DFT results

Ni3CoInBi (P-6m2) by LDA → E_form 0.1 eV atom⁻¹
O₅SeSn (C2/c), at 1.5 gigapascals by HSE06 → theoretical bandgap 3.7 eV